pseudomorphic Ir/Zr(0001) by r2SCAN+rVV10 → ε = (a_∥ − a_0)/a_0, with a_0 from the film's own fcc (111) 19.3 %
pseudomorphic Re on Rh(100) by r2SCAN+rVV10 → ε_∥ relative to fcc (100) at the same atomic volume (+ tensile, − compressive) -2.4 %